DFT results

## AlB$_2$ (aluminum diboride) (P6/mmm, no. 191)
PBEsol results
elastic shear modulus: 125 GPa
modulus of elasticity in tension: 307 GPa
experiment: Young's modulus 500 GPa (platelet)

## NbO (niobium monoxide) (Pm-3m, no. 221)
r²SCAN+rVV10 results
elastic shear modulus: 161 GPa
modulus of elasticity in tension: 402 GPa

## BiCuSe (Pnma, no. 62)
r²SCAN+rVV10 results
elastic shear modulus: 15 GPa
modulus of elasticity in tension: 40 GPa

## HfTaN (P4/nmm, no. 129)
PBEsol results
elastic shear modulus: 105 GPa
modulus of elasticity in tension: 275 GPa

## V6IrAs (Pm-3)
r²SCAN results
elastic shear modulus: 109 GPa
modulus of elasticity in tension: 282 GPa

## Li$_6$Mn$_{15}$O$_{32}$ (P-1, no. 2)
r²SCAN+U results
elastic shear modulus: 63 GPa
modulus of elasticity in tension: 161 GPa

## In$_5$SnSb$_3$Te (C222$_1$, no. 20)
r²SCAN+rVV10 results
elastic shear modulus: 20 GPa
modulus of elasticity in tension: 52 GPa

## Sc$_3$As$_2$S (P-3m1, no. 164)
r²SCAN results
elastic shear modulus: 65 GPa
modulus of elasticity in tension: 159 GPa